DFT results

anatase-phase TiO$_2$ with 1 Ti replaced by In and 1 O replaced by Cl in a cell of 16 formula units (lowest-energy config. found, stress σ = 0) was studied in DFT-PBEsol (remark: the same calculation in r2SCAN+rVV10 missed its lab check; the rutile cell can't hold a distortion that may lower it; these methods wrongly put other TiO2 phases below rutile), where its E − E$_{rutile}$ equals -14.2 meV per formula unit.